{"compound": "H/Si(110) at 1 ML coverage (one H atop each surface Si)", "system": "gain peak (mostly the umbrella of CH3 bonded to Si) in the infrared difference spectrum (after less before, reacting groups only, field normal to the surface, 20 cm-1 line width) of the step Si-H* + SiMe3(NMe2) → Si-SiMe3* + HNMe2, 1.3 nm² cell", "method": "r²SCAN+rVV10", "remark": "not checked against measurements; this method's intensities are noisy on Si and Ge, and weak ones by twofold or more; the product may have lower forms", "infrared intensity per cell of a single line as high as the gain peak [km/mol]": 6.3}